Calculated properties

r²SCAN predicts that the point defect Ca<sub>Mg</sub> in Mg-Hf-Zr compound MgHf<sub>2</sub>Zr (space group P4mm) (substituted fraction x = 1/9) has an energy of substitution of 0.94 eV.